[r2SCAN] Ta3 W4 (I4/mmm): mass per unit volume = 18.20 g/cm^3, average nearest-neighbor distance ⟨d_NN⟩ = 2.767 Å, lattice parameter a = 3.216 Å, unit-cell edge length c = 22.55 Å, average first-shell bond length around the W site = 2.899 Å
[HSE06] CdAlCl5 (Immm): mass per unit volume = 3.007 g/cm^3, average nearest-neighbor distance ⟨d_NN⟩ = 2.341 Å, lattice parameter a = 4.612 Å, b-axis lattice constant = 7.850 Å, unit-cell edge length c = 9.658 Å, average first-shell bond length around the Cl site = 2.314 Å
[PBEsol] gadolinium fluoride (P63/m): mass per unit volume = 6.388 g/cm^3, average nearest-neighbor distance ⟨d_NN⟩ = 2.305 Å, lattice parameter a = 5.951 Å, unit-cell edge length c = 3.632 Å, average Gd-site bond length (9 nearest neighbors) = 2.344 Å; vs experimental value: GdF3 (Pnma): density 7 g/cm³ (293 K)
[r2SCAN] Rh6 Ti7 (R-3m): mass per unit volume = 7.905 g/cm^3, average nearest-neighbor distance ⟨d_NN⟩ = 2.542 Å, lattice parameter a = 5.259 Å, unit-cell edge length c = 25.07 Å, average first-shell bond length around the Ti site = 2.910 Å
[PBEsol] Ge4 Se2 Sn3 Te5 (R3m): mass per unit volume = 6.379 g/cm^3, average nearest-neighbor distance ⟨d_NN⟩ = 2.900 Å, lattice parameter a = 4.208 Å, unit-cell edge length c = 73.45 Å, average Ge-site bond length (6 nearest neighbors) = 2.931 Å
[PBEsol] Y2TiLi6 (P6/mmm): mass per unit volume = 2.294 g/cm^3, average nearest-neighbor distance ⟨d_NN⟩ = 2.850 Å, lattice parameter a = 8.555 Å, unit-cell edge length c = 3.053 Å, average Li-site bond length (11 nearest neighbors) = 3.098 Å
[r2SCAN] Co4 Ir2 Mo1 Nb1 (Amm2): mass per unit volume = 13.04 g/cm^3, average nearest-neighbor distance ⟨d_NN⟩ = 2.570 Å, lattice parameter a = 4.232 Å, b-axis lattice constant = 5.331 Å, unit-cell edge length c = 9.133 Å, average Nb-site bond length (12 nearest neighbors) = 2.647 Å
[r2SCAN+D3(BJ)] C7H5P (Pc): mass per unit volume = 1.290 g/cm^3, average nearest-neighbor distance ⟨d_NN⟩ = 1.164 Å, lattice parameter a = 3.885 Å, b-axis lattice constant = 5.711 Å, unit-cell edge length c = 13.96 Å, β (conventional cell) = 93.78 degrees